PBEsol+DMFT predicts that MoCoGaC in #186 has a max. long-lived d moment (PM state) of 0.046 Bohr magnetons, an instantaneous d-shell moment (maximum over sites) of 1.729 Bohr magnetons and a mass enhancement m*/m of 1.170.

r2SCAN gives Zr₃Rh₂Cu in #123 a near-Fermi-level density of states (DOS, window half-width ≈ 0.2 eV) of 0.739 states/eV per atom.